Calculated properties

## amorphous SiO2, one NO molecule, at one cell's bottleneck, in a ring of 9 Si and 9 O atoms, centred 2.7 Å from the nearest atom of the undisturbed glass, closest contact N to O 2.57 Å
transition-state theory on r²SCAN+rVV10 results
remark: not checked against measurements; a learned potential made the glass; the search can miss sites where the gas takes an electron or reacts; uncertain by an order of magnitude or more; a real film may be far more permeable
log10 of the permeability in mol/(m s Pa) (that cell's, dilute gas, 25 °C): -13.6
log10 of the permeability in mol/(m s Pa) (that cell's, dilute gas, 200 °C): -13.9
log10 of the permeability in mol/(m s Pa) (that cell's, dilute gas, 400 °C): -14.0
log10 of the permeability in mol/(m s Pa) (that cell's, dilute gas, 900 °C): -14.0

## amorphous porous organosilicate (SiCOH) with a 2:3 molar ratio of methyl groups to silicon (Si27C18O45H54 structural model), one HCl molecule, bottleneck geometry for a single cell: centre to nearest atom of the empty glass 3.03 Å, shortest guest–glass separation H···H 2.36 Å
transition-state theory on r²SCAN+rVV10 results
remark: not checked against measurements; the glass is a bond-switching model; may hold only below about 10^5 Pa; the gas only turns or shifts at the saddle; the top is approximate, as no saddle converged; uncertain by an order of magnitude or more; a real film may be far more permeable
log10 of the permeability in mol/(m s Pa) (that cell's, dilute gas, 25 °C): -10.2

## amorphous C96H54 (a-C:H, [H] = 36 at.%), one N2 molecule
transition-state theory on r²SCAN on r²SCAN+rVV10 geometries results
remark: not checked against measurements; the glass is a bond-switching model; for the intact gas, which may also react with the glass; uncertain by an order of magnitude or more; a real film may be far more permeable
log10 of the permeability in mol/(m s Pa) (dilute gas, 25 °C, median over 5 cells): -52.0
log10 of the permeability in mol/(m s Pa) (dilute gas, 200 °C, median over 5 cells): -38.4
log10 of the permeability in mol/(m s Pa) (dilute gas, 400 °C, median over 5 cells): -31.4

## methyl-terminated OSG (SiCOH) with Me/Si ≈ 0.33 (Si30C10O55H30 cell), one NH3 molecule
transition-state theory on rev-vdW-DF2 on r²SCAN+rVV10 geometries results
remark: not checked against measurements; the glass is a bond-switching model; may hold only below about 10^5 Pa; uncertain by an order of magnitude or more; a real film may be far more permeable; in some cells what the saddle joins is unconfirmed, or a lower path may be missing, or the top is approximate, as no saddle converged
log10 of the permeability in mol/(m s Pa) (dilute gas, 25 °C, median over 5 cells): -22.0